MgZnAl6 (space group Amm2); DFT-r2SCAN; unscreened intraband plasma energy 10.03 eV; minimum Drude plasma frequency over polarization directions 9.74 eV; lowest plasmon energy ħω_pl 15.14 eV; plasmonic figure of merit −ε′/ε″ at 633 nm 1.2; fraction of incident sunlight absorbed by an opaque specimen 12 %; luminous transmittance of a 10 nm thick film 8 %
MgMnInO4 (space group P4122); r2SCAN+U; magnesium electric field gradient (V_zz) 0.37 ×10²¹ V/m²; EFG asymmetry (Mg) 0.66; size of the Mg NMR quadrupolar coupling C_Q 1.79 MHz; Mg NQR frequency ν_NQR (highest line) 0.499 MHz; manganese electric field gradient (V_zz) -4.52 ×10²¹ V/m²; EFG asymmetry (Mn) 0.08
ZrRh (space group Cmcm); DFT-r2SCAN; plasma frequency ω_p 4.42 eV; rms Fermi velocity ⟨v_F²⟩^(1/2) 4.39 ×10⁵ m/s; interconnect figure of merit ρλ 11.7 ×10⁻¹⁶ Ω m²; smallest intraband plasma frequency 3.41 eV; highest plasma frequency ω_p in any direction 5.10 eV; figure of merit ρλ along the optimal transport axis 8.99 ×10⁻¹⁶ Ω m²
YbCuW₂O₈ (space group P2/c); DFT-r2SCAN; on-site magnetic moment m_Yb 0.68 μ_B; on-site magnetic moment m_Cu 0.27 μ_B
Ti₄Rh₅In (space group P4/mmm); DFT-r2SCAN; average volume of titanium atoms by Bader partitioning 9.4 Å^3; average volume of rhodium atoms by Bader partitioning 19.5 Å^3; average volume of indium atoms by Bader partitioning 16.3 Å^3
KRuF₆ (space group R-3m); DFT-r2SCAN; dE_g/dP -13.6 meV/GPa; theoretical volumetric deformation potential of the energy gap 0.30 eV; theoretical change in the smallest direct energy gap per unit volumetric strain 0.30 eV; volume scaling exponent of the magnetic moment 0.02; bulk modulus 21.7 GPa
SrLaAu₄ (space group Immm); DFT-r2SCAN; smallest gold–gold separation d_min 2.75 Å; closest La–Au contact distance 3.25 Å; closest Sr–Au contact distance 3.30 Å
Sr3CuTa2O9 (space group C2/m); DFT-HSE06; highest Cu on-site moment magnitude within atom-centered spheres 0.79 μ_B
LaCuSbO (space group P4/nmm); DFT-r2SCAN; E_form -1.84 eV/atom
BaMgAg (space group P-62m); DFT-r2SCAN; plasma frequency ω_p 2.94 eV; rms Fermi velocity ⟨v_F²⟩^(1/2) 3.55 ×10⁵ m/s; interconnect figure of merit ρλ 23.2 ×10⁻¹⁶ Ω m²; smallest intraband plasma frequency 2.54 eV; highest plasma frequency ω_p in any direction 3.61 eV; figure of merit ρλ along the optimal transport axis 16.4 ×10⁻¹⁶ Ω m²
AgZn₂GaSe₄ (space group Pm); DFT-r2SCAN; average volume of silver atoms by Bader partitioning 22.8 Å^3; average volume of zinc atoms by Bader partitioning 15.0 Å^3; average volume of gallium atoms by Bader partitioning 15.3 Å^3; average volume of selenium atoms by Bader partitioning 31.0 Å^3
Ni₁₂Pt₂Ge₇ (space group P-6); DFT-r2SCAN; closest Ni–Ge contact distance 2.29 Å; closest Pt–Ge contact distance 2.72 Å
Ca₂Au₃Sn₂ (space group R-3m); DFT-r2SCAN; plasma frequency ω_p 3.70 eV; rms Fermi velocity ⟨v_F²⟩^(1/2) 5.98 ×10⁵ m/s; interconnect figure of merit ρλ 23.7 ×10⁻¹⁶ Ω m²; smallest intraband plasma frequency 3.04 eV; highest plasma frequency ω_p in any direction 3.99 eV; figure of merit ρλ along the optimal transport axis 20.6 ×10⁻¹⁶ Ω m²
Sr2GdRuO6 (space group P21/c); DFT-r2SCAN; net magnetization 0.00 μB/atom
DyIr2Si2 (space group I4/mmm); DFT-r2SCAN; bulk modulus B_0 191 GPa
SrMgZn₂F₈ (space group Cmmm); DFT-r2SCAN; closest Mg–F contact distance 1.97 Å; closest Zn–F contact distance 1.97 Å; closest Sr–F contact distance 2.33 Å
RbCuAu₂S₂ (space group C2/m); r2SCAN+rVV10; dE_g/dP -72.5 meV/GPa; theoretical volumetric deformation potential of the energy gap 1.34 eV; bulk modulus 18.5 GPa
Zr₃NbTe₈ (space group R-3m); r2SCAN+rVV10; occupied Te 5p band centre relative to E_F -2.78 eV
BaPdGaAl (space group R3m); DFT-r2SCAN; density of states at the Fermi energy 0.61 per eV per atom
Ag₂HfSn (space group P4/mmm); DFT-r2SCAN; E_form -0.09 eV/atom
C₂₀H₁₂B₂Br₂ (space group P2₁/c); r2SCAN+rVV10; E_form -0.03 eV/atom
Al₂Si₂O₅(OH)₄ (space group Cc); DFT-HSE06; theoretical minimum direct energy gap 7.16 eV; bandgap calculated with spin–orbit coupling (SOC) 7.07 eV
MgRh₃In₂ (space group Cmmm); DFT-r2SCAN; volume 15.9 Å³/atom
Sc₂IrGa₂ (space group P4/mbm); DFT-r2SCAN; Sc 3d orbital occupancy per atom 1.8; occupied Sc 3d band centre relative to E_F -1.85 eV; Ir 5d orbital occupancy per atom 8.0; occupied Ir 5d band centre relative to E_F -2.35 eV; Ga 4s orbital occupancy per atom 1.1; occupied Ga 4s band centre relative to E_F -6.77 eV